Task: estimate the DFT-PBEsol result for VAg8 in #139 (AFM stacking of FM (001) layers).
Answer: density of states within about 0.4 eV of the Fermi level 0.629 states/eV per atom, largest spin moment on one atom 2.531 μB and energy relative to the ferromagnetic start 31.01 meV per V atom

Q: What does DFT-PBEsol give for TiCu2Al in #123?
A: The transverse speed of sound in a polycrystal is 3.241 km/s and the elastic Debye temperature is 454.0 K.